First-principles data

Q: What does DFT-HSE06 give for C on B's site next to Mg on B's site in h-BN [P63/mmc] (at the measured lattice, charge -1, spin 1/2, about C1 symmetry, nucleus: B with 3 N at 1.44 to 1.46 Å, 2.48 Å from the atom with the most spin) (remark: this charge is never the stable one; in a test radical the isotropic part was over 25% off the all-electron value)?
A: The smallest-magnitude principal value of the ¹¹B hyperfine tensor is 0.12 MHz, the ¹¹B principal hyperfine component A2 (intermediate in magnitude) is 1.75 MHz, the ¹¹B hyperfine tensor eigenvalue of largest magnitude is 9.35 MHz and the core-polarization contribution to the ¹¹B isotropic hyperfine coupling constant is -4.71 MHz.